First-principles data

[r2SCAN] Rh2SiB (#164): formation energy = -0.39 eV/atom
[r2SCAN] ordered Sr0.4Ca0.6O (#12): formation energy = -3.10 eV/atom
[r2SCAN+rVV10] SnN2O6 (#11): formation energy = -0.59 eV/atom
[r2SCAN] Ta6Co6Si (#166): formation energy = -0.27 eV/atom
[r2SCAN] RuSi2O6 (#4): formation energy = -2.32 eV/atom
[r2SCAN+U] Ni2Rh2O5 (C2/m): formation energy = -0.99 eV/atom
[r2SCAN] Fe3Rh4In (#123): formation energy = -0.30 eV/atom
[r2SCAN+U] FeGaO3 (#12): formation energy = -1.91 eV/atom
[r2SCAN] MnTaO4 (#109): formation energy = -2.67 eV/atom
[r2SCAN] SrCrCoPdP3 (Pbcm): formation energy = -0.68 eV/atom
[r2SCAN+rVV10] BiGeNbSe6 (#2): formation energy = -0.55 eV/atom
[r2SCAN] FeRu (#187): formation energy = 0.14 eV/atom
[r2SCAN] BaO (#87): formation energy = -2.59 eV/atom [measured: BaO (Fm-3m): formation enthalpy = -548 kJ/mol, or -2.84 eV/atom (298.15 K)]
[r2SCAN+U] AcCoO3 (#221): formation energy = -2.54 eV/atom
[r2SCAN] Ba2GaSe3 (C2/m): formation energy = -1.79 eV/atom
[r2SCAN] sellaite (MgF2): formation energy = -3.83 eV/atom [measured: formation enthalpy = -263.5 kcal/mol (single crystal, 298 K)]
[r2SCAN+rVV10] Mg3TiO5 (#166): formation energy = -3.16 eV/atom
[r2SCAN+rVV10] LaSnSbO6 (#149): formation energy = -2.41 eV/atom
[r2SCAN] YIn3O3 (#36): formation energy = -2.00 eV/atom
[HSE06+D3] C26H22O2N6S16 (#2): formation energy = 0.05 eV/atom
[r2SCAN+rVV10] BaNdAgTe3 (Cmcm): formation energy = -1.51 eV/atom
[r2SCAN+rVV10] LaMg3As3 (#186): formation energy = -1.06 eV/atom
[r2SCAN] Zn2GaMoO5 (P3m1): formation energy = -1.76 eV/atom
[r2SCAN] CdGa2O2 (#36): formation energy = -1.23 eV/atom
[r2SCAN] La2In3N5 (#36): formation energy = -0.65 eV/atom
[r2SCAN+rVV10] ordered Cs1.5Rb0.5PbSn (#9): formation energy = -0.39 eV/atom
[r2SCAN] YAg2ScO4 (#58): formation energy = -2.47 eV/atom
[r2SCAN] AuGaZrO4 (#15): formation energy = -2.28 eV/atom
[r2SCAN+rVV10] LaGa2P3 (#6), no spin: formation energy = -0.89 eV/atom
[r2SCAN] Ta3Mo3C (#11): formation energy = -0.30 eV/atom
[r2SCAN] ScZr3N5 (P-1): formation energy = -1.86 eV/atom
[r2SCAN+rVV10] La2ZnRhSe6 (#166): formation energy = -1.16 eV/atom